Within HSE06 (relaxed in HSE06), the N_O defect in melt-quenched amorphous InGaZnO4 (quench rate: 3 K/ps) (averaged across sites) (remark: a learned potential made the glass; not checked against measurements, and a related check on crystals missed; the RPA puts such levels lower in energy) is found to have a (-/+) level's depth below the conduction band minimum of 0.97 eV.
a single N adatom on bare GaN(10-10) was studied in r²SCAN+rVV10 (remark: the adatom is metastable, as it's lower once it enters or rearranges the surface), where its nearest N neighbor distance at the minimum-energy binding site equals 1.29 Å, its vertical distance above the outermost atom of the clean surface, at the minimum-energy site equals 1.17 Å, its Bader charge in the most favourable adsorption site equals -0.35 e and its absolute Hirshfeld spin moment of the adatom at its most stable site equals 0.77 μB.
Within r²SCAN+rVV10, a single Mo adatom on the Cu(111) surface whose outermost layer is one-quarter Sb (remark: not checked against measurements; functionals disagree on its spin; the added element's arrangement is assumed) is found to have a hopping diffusion barrier E_hop along the lowest-barrier direction of 0.178 eV.
Within rev-vdW-DF2, an adsorbed NH3 layer on Sc/Si-terminated ScSi(010) (lattice constants c < a < b) (cell cross-section 1.16 nm^2) (remark: the program warned about an electronic state) is found to have a Φ at 5.2 adsorbates per nm² of 2.45 eV, an adsorbate Bader charge, averaged over the adlayer, at 5.2 adsorbates/nm² of -0.16 e, a Φ at 6.9 adsorbates per nm² of 2.54 eV, an adsorbate Bader charge, averaged over the adlayer, at 6.9 adsorbates/nm² of -0.18 e, a Φ at 7.7 adsorbates per nm² of 2.52 eV and an adsorbate Bader charge, averaged over the adlayer, at 7.7 adsorbates/nm² of -0.18 e.
Within HSE06 ΔSCF on r²SCAN+rVV10 geometries, a C atom (in C6H6N; bonded to N and 2 C) of the adsorbed product of the step OH* + aniline → NHPh* + H2O on hydroxylated wurtzite ZnO(0001), with 5.6 bridging OH per nm² (coverage 0.92 per nm²) (remark: the slab has an unscreened polarization field; the slab's own field lowers the top's lines by roughly 0.2 eV against the substrate's; the product may have lower forms) is found to have a C 1s binding energy (referenced to the vacuum level of the adsorbate-free surface, calibrated to one measured line) of 288.95 eV.
Within HSE06-D3(BJ)//r²SCAN+rVV10, the reaction O-H* + MoO2Cl2 → O-MoO2Cl* + HCl at a full inhibitor layer of (dimethylamino)trimethylsilane (bound by SiMe3(NMe2) + H* → SiC3H9* + C2H7N; 3.9 per nm²), less one molecule per cell, on amorphous Ta2O5 with 4.7 OH per nm² (1.27 nm² cell) (remark: not checked against measurements; one patch of a glass that a learned potential made; the slab has a lower form) is found to have a ΔE_TS (vs. separated reactants) of -0.12 eV, an activation barrier relative to the adsorbed state of 0.78 eV, a transition-state energy difference between the inhibited and uninhibited surfaces (inhibited − uninhibited, each at its best site) of 1.26 eV, an adsorbed-product state energy with respect to the isolated reactants of -0.86 eV and a ΔE_r for non-interacting reactants going to non-interacting products of -0.52 eV.
Interstitial hydrogen next to magnesium incorporated on the silicon sublattice in α-quartz silicon(IV) oxide (#154) (defect charge of -1) was studied in DFT-r2SCAN, where its net atomic charge from Bader analysis for one O atom 1.2 Å from the center of the defect equals -1.51 e, its net atomic charge from Bader analysis for one O atom 1.6 Å from the center of the defect equals -1.58 e, its net atomic charge from Bader analysis for one O atom 2.5 Å from the center of the defect equals -1.59 e, its net atomic charge from Bader analysis for one O atom 2.6 Å from the center of the defect equals -1.59 e, its net atomic charge from Bader analysis for one Si atom 2.7 Å from the center of the defect equals 3.23 e and its net atomic charge from Bader analysis for one Si atom 2.9 Å from the center of the defect equals 3.21 e.
Within transition-state theory on HSE06-D3(BJ)//r²SCAN+rVV10, MoO2Cl2 adsorbed on a full inhibitor layer of hexafluoroacetylacetone (enol) (bound by Hhfac + OH* → C5HO2F6* + H2O; 2.7 per nm²) on a-Al2O3 with an OH site density of 7.2 sites/nm² (1.11 nm² supercell, gas pressure 10 Pa) (remark: not checked against measurements; one patch of a glass that a learned potential made; the slab has a lower form; with estimated vibrations) is found to have a log10 of the equilibrium fractional coverage of the molecular (non-dissociated) precursor state at 400 °C, ignoring its reactions of -10.0.
Within RPBE on rescaled r²SCAN geometries, I bound to the N vacancy in titanium(III) nitride (TiN) (#225) (remark: not checked against measurements; the small cell strains the interstitial, raising its energy; the small cell strains the trapped impurity, raising its energy) is found to have a log₁₀ c_v for 50% I trapping at 100 °C (c_v in vacancies per host atom) of -77.6, a log₁₀ c_v for 50% I trapping at 400 °C (c_v in vacancies per host atom) of -42.7 and a log₁₀ c_v for 50% I trapping at 800 °C (c_v in vacancies per host atom) of -26.5.
The initial uptake of tetrakis(dimethylamido)hafnium with no inhibitor on bare W(110) versus β-Si3N4(0001) with 6.0 OH and 6.0 NH per nm² (precursor at 10 Pa) was studied in transition-state theory on r²SCAN+rVV10 (no better than guessing on published processes) (remark: this method missed its lab check on sticking probabilities; first steps on ideal surfaces, not a film's selectivity; the slab has a lower form; this approach missed its lab check on selectivity; uptake on W(110) may be too high), where its log₁₀ of the uptake selectivity ratio, W(110) over hydroxylated Si3N4, at 150 °C equals 0.0, its log₁₀ of the uptake selectivity ratio, W(110) over hydroxylated Si3N4, at 250 °C equals 0.0 and its log₁₀ of the uptake selectivity ratio, W(110) over hydroxylated Si3N4, at 350 °C equals 0.1.
Within ωB97M-V//ωB97X-D3(BJ), the gas-phase dissociative ionization e⁻ + GaCl2(NHtBu) → GaCl2 + NHtBu⁺ (rearranged) + 2 e⁻ (remark: not checked against measurements) is found to have a thermodynamic energy threshold E_thr at 0 K of 8.36 eV.
Within transition-state theory on r²SCAN-D4//PBE0-D3(BJ), the gas-phase reaction Co(Me-amd)3 + H2O → Co(OH)(Me-amd)2 + HMe-amd (Me-amd: N,N'-dimethylacetamidinato) (remark: not checked against measurements; the saddle lies below the separated products; the program warned about an electronic state; the products need a change of spin; the barrier from the reactants' complex may be much higher) is found to have a log10(k_obs/s⁻¹) under pseudo-first-order conditions, 100 Pa co-reactant, 200 °C of -2.7, a log10(k_obs/s⁻¹) under pseudo-first-order conditions, 100 Pa co-reactant, 300 °C of -1.8 and a log10(k_obs/s⁻¹) under pseudo-first-order conditions, 100 Pa co-reactant, 400 °C of -1.2.
Within r²SCAN+rVV10, the etch step (*Ge)3GeH + HF(g) + NH3(g) → (*Ge)3GeF + H2(g) + NH3(g) (HF replacing H, with NH3 as the proton's relay) on Ge(111), with one H on each top Ge atom (1.25 nm² cell) is found to have an interatomic distance between the newly bonded Ge and F atoms in the product of 1.77 Å.
P21/c HfO2 with N substituting on 9.38% of anion sites, charge-balanced by O vacancies at 4.69% site concentration (fully relaxed Hf32O55N6 supercell) was studied in HSE06 on r²SCAN+rVV10 geometries (remark: not checked against measurements), where its theoretical band-gap energy (counting any defect levels) equals 4.7 eV.
the gas-phase reaction between Zn(C2H5)2 and CH3 yielding Zn(CH3CH)(C2H5) and CH4 by abstraction was studied in transition-state theory with Eckart tunneling on r²SCAN-D4//ωB97X-D3(BJ), where its log₁₀ of the second-order rate constant (cm³ molecule⁻¹ s⁻¹) in the infinite-pressure limit at 100 °C equals -15.9, its log₁₀ of the second-order rate constant (cm³ molecule⁻¹ s⁻¹) in the infinite-pressure limit at 200 °C equals -15.3, its log₁₀ of the second-order rate constant (cm³ molecule⁻¹ s⁻¹) in the infinite-pressure limit at 300 °C equals -14.9 and its log₁₀ of the second-order rate constant (cm³ molecule⁻¹ s⁻¹) in the infinite-pressure limit at 400 °C equals -14.5.
Within HSE06 on r²SCAN geometries, an In atom (bonded to 6 O at 2.13 to 2.32 Å) in amorphous oxide of In and Ga in the atomic ratio 1:1 (non-defective cell, melt-quench realization 4) (remark: such values missed their lab check, which had only other elements; a learned potential made the glass) is found to have a ¹¹⁵In quadrupole coupling C_Q (eQV_zz/h) of -215 MHz.